Formula	Space group	Method	Result
BIMg2N2	C2/c, no. 15	WC	harmonic average of the effective mass of holes over crystal directions 1.364 m_0
C2NbZr	R3m, no. 160	r2SCAN	DOS within ~0.2 eV of EF 0.517 states/eV per atom; Fermi-surface average of vF 2.984 10⁵ m/s